Computed values

Crystal	Symmetry	System	Theory	Result	measured
AgNa3K4O4	#121	-	DFT-PBEsol	bulk modulus K 43 GPa	-
alpha-Ge3N4	-	+2.4% equibiaxial strain in (11-20)	DFT-PBEsol	low-frequency dielectric constant 10.2	Ge3N4 (phase not stated): static permittivity = 6.5 (film)
Cr2GaB	P63/mmc	-	DFT-PBEsol	E_form -0.12 eV atom⁻¹	-
InPt5	#189	-	DFT-r2SCAN	E_form -0.23 eV atom⁻¹	-
Ti4C2GeZn	#187	lattice fixed to that of Ti4C2GeSn	DFT-r2SCAN	phonon-induced electrical resistivity parallel to the basal plane at 300 K 21.19 uOhm cm; ρph(300 K) along c 200.5 uOhm cm; electron-phonon mass enhancement parameter λ 0.441; mean free path of electrons at 300 K 6.880 nm	-
InScS2	#194	-	DFT-HSE06	E_form -1.45 eV atom⁻¹	-
AuB	#164	lattice fixed to that of PtB	DFT-PBEsol	DOS near EF (about ±0.2 eV) 0.445 states/eV per atom; average band velocity magnitude at EF 6.503 10⁵ m/s	-
PdHf2N	#166	-	DFT-PBEsol	calculated Eg 0.00 eV	-